cubic RhSn2 intermetallic in No. 225 ((001)-plane biaxial strain: -2%) was studied in DFT (PBEsol) (remark: without LO-TO splitting), where its maximum zone-center phonon frequency (no LO-TO splitting) equals 173 cm⁻¹.
triclinic Au2InAsTe4 in No. 1 was studied in DFT (PBEsol), where its D_calc equals 7.503 g cm⁻³ and its mean nearest-neighbour (NN) spacing equals 2.658 Å.
tetragonal Pt2AgZn intermetallic in No. 123 was studied in hybrid DFT (HSE06), where its compression modulus equals 171 GPa.
Ca2Cu2AsSb in Amm2 was studied in DFT (r2SCAN), where its a-axis length equals 8.093 Å, its unit-cell parameter b equals 4.305 Å, its cell parameter along the c axis equals 7.455 Å, its D_calc equals 5.164 g cm⁻³, its mean nearest-neighbour (NN) spacing equals 2.708 Å and its mean separation ⟨d⟩ between antimony and its 3 closest neighbors equals 2.485 Å.
When unstrained MgSiO3 (enstatite, Pbca) is measured, the band gap is 8.8 eV (300 K, normal-incidence specular reflectance). monoclinic magnesium metasilicate in No. 12 ((001)-plane biaxial strain: +2.4%) was studied in hybrid DFT (HSE06), where its calculated bandgap energy equals 6.22 eV.
Within HISS, cubic Hf3InN (hafnium indium nitride) in No. 221 (remark: without LO-TO splitting) is found to have a maximum zone-center phonon frequency (no LO-TO splitting) of 445 cm⁻¹.
Sc3AgAl2 in P4/mmm (on the lattice of Sc3CuAl2) was studied in DFT (r2SCAN), where its mean nearest-neighbour (NN) spacing equals 2.891 Å and its ⟨dNN⟩ (Ag site, 8-fold coordination) equals 2.909 Å.
tetragonal NaMgBiO4 (sodium magnesium bismuth oxide) in No. 82 (P = 20 GPa) was studied in r2SCAN+D3(BJ)-ATM+SOC, where its atomic volume equals 11.2 Å³/atom.
hexagonal Co2NiSiGe in No. 187 was studied in DFT-LDA, where its electronic density of states near the Fermi level (within about 0.2 eV) equals 0.853 states/eV per atom.
tetragonal Mg4Co intermetallic in No. 87 was studied in SevenNet-l3i5 (machine-learned potential), where its elastic constant C44 equals 26.94 GPa, its ν (Hill average) equals 0.355, its longitudinal wave velocity of the polycrystalline aggregate equals 4.665 km/s, its transverse sound velocity vt of the polycrystalline aggregate equals 2.211 km/s and its Debye temperature ΘD from the average sound velocity equals 277.0 K.
cubic ScAgGa2 intermetallic in No. 225 was studied in DFT (r2SCAN), where its atomic volume equals 17.6 Å³/atom.
Within DFT (PBEsol), monoclinic GeZr2O6 in No. 8 is found to have an atomic volume of 12.5 Å³/atom.
Within r2SCAN+SOC, trigonal AlGa3N3As in No. 156 (applied [1-100]–[11-20] shear of +3.6%) is found to have an electronic density of states near the Fermi level (within about 0.2 eV) of 0.095 states/eV per atom and a shear stress of 2.652 GPa.
Within PBEsol on HSE06 bands + spin-orbit coupling, trigonal InAl2N3 (indium aluminum nitride) in No. 156 (uniaxial [0001] strain of +1.5%) is found to have a spherically averaged electron mobility μn (300 K) of 877.2 cm2/V·s, a μn (∥ stress, 300 K) of 1066 cm2/V·s, an average electron mobility perpendicular to the stress at 300 K of 782.8 cm2/V·s, a hole mobility at 300 K averaged over x, y and z of 25.78 cm2/V·s, a hole mobility parallel to the applied stress at 300 K of 0.440 cm2/V·s and an average μh normal to the stress axis at 300 K of 38.45 cm2/V·s.
Within DFT (PBEsol), rhombohedral YHf2 intermetallic in No. 166 (remark: doubtful) is found to have a free-carrier plasma energy in the c direction of 3.467 eV.
Within DFT (PBEsol), trigonal CoNi3Cu8 intermetallic in No. 164 is found to have an electronic density of states near the Fermi level (within about 0.4 eV) of 0.717 states/eV per atom, a spin polarization P close to the Fermi level of -38.06 %, a Hill-averaged shear modulus GH of 73.88 GPa, a Young's modulus (Voigt–Reuss–Hill average) of 196.0 GPa, an elastic constant C11 of 324.4 GPa and an elastic constant C12 of 141.4 GPa.